First-principles data

Task: estimate the PBEsol result for hcp Li (space group P6₃/mmc).
Answer: product of resistivity and electron mean free path, averaged over directions 9.549 10⁻¹⁶ Ω m², in-plane ρλ product 9.373 10⁻¹⁶ Ω m², ρ_0λ along c 9.920 10⁻¹⁶ Ω m², isotropic Poisson ratio (VRH) 0.315, longitudinal wave velocity of the polycrystalline aggregate 6.108 km s⁻¹ and polycrystalline shear wave velocity 3.172 km s⁻¹
In the lab, Li (Im-3m) shows a Poisson's ratio of 0.362, a longitudinal speed of sound of 6000 m/s and a transverse speed of sound of 2.8 km/s.